DFT results

At the r²SCAN level, an Ag interstitial defect (Ag(i)) in beta-Si3N4 (M_tot = 1 μ_B at q = 0, M_tot = 0 μ_B at q = -1) (remark: such values missed their lab check) shows an E(q = 0, Req of q = -1) − E(q = 0, Req of q = 0) of 0.92 eV, a Huang–Rhys factor in charge state 0, starting from the geometry of charge state -1 of 16, an effective mode energy in charge state 0, one-dimensional 0/-1 configuration coordinate of 48 meV, an E(q = -1, Req of q = 0) − E(q = -1, Req of q = -1) of 0.79 eV, a Huang–Rhys factor in charge state -1, starting from the geometry of charge state 0 of 14 and an effective mode energy in charge state -1, one-dimensional 0/-1 configuration coordinate of 46 meV.
According to HSE06, interstitial Ir in monoclinic HfO2 (P21/c) (net spin 1 μB at charge 0 and 0 μB at charge -1, in a metastable form at charge -1) (remark: one charge is never the lowest (negative U); such values missed their lab check) has an E(q = 0, Req of q = -1) − E(q = 0, Req of q = 0) of 1.28 eV, a Huang–Rhys factor in charge state 0, starting from the geometry of charge state -1 of 44, an effective mode energy in charge state 0, one-dimensional 0/-1 configuration coordinate of 25 meV, an E(q = -1, Req of q = 0) − E(q = -1, Req of q = -1) of 1.36 eV, a Huang–Rhys factor in charge state -1, starting from the geometry of charge state 0 of 43 and an effective mode energy in charge state -1, one-dimensional 0/-1 configuration coordinate of 27 meV.
At the r²SCAN level, substitutional Ni (Ni(Si)) in Si (M_tot = 1 μ_B at q = -1, M_tot = 2 μ_B at q = -2) (remark: the spin is unsure; one charge would lose its carrier to a band; such values missed their lab check) shows an E(q = -1, Req of q = -2) − E(q = -1, Req of q = -1) of 0.10 eV, a Huang–Rhys factor in charge state -1, starting from the geometry of charge state -2 of 4.7, an effective mode energy in charge state -1, one-dimensional -1/-2 configuration coordinate of 21 meV, an E(q = -2, Req of q = -1) − E(q = -2, Req of q = -2) of 0.10 eV, a Huang–Rhys factor in charge state -2, starting from the geometry of charge state -1 of 4.9 and an effective mode energy in charge state -2, one-dimensional -1/-2 configuration coordinate of 21 meV.
At the DD-r²SCAN level, Au at the Si position (Au(Si)) in low quartz (SiO2) (μ_tot(q = -2) = 1 μB, μ_tot(q = -3) = 0 μB, q = -2 in a metastable atomic configuration) (remark: an unsure charge correction; such values missed their lab check) shows an E(q = -2, Req of q = -3) − E(q = -2, Req of q = -2) of 1.53 eV and an E(q = -3, Req of q = -2) − E(q = -3, Req of q = -3) of 1.64 eV.